Simulation summary

Crystal & Case & Method & Remark & Segregation energy relative to a substitutional site in bulk CuAl2 (negative = favorable segregation) [eV] \\
\hline
Zr_Al at the (101)[010] symmetric tilt grain boundary in θ-CuAl2 & substituting for Al 2.5 Å from the boundary plane, one solute atom per 0.92 nm² & r²SCAN & not checked against measurements; a lower structure of the clean boundary exists & -0.07 \\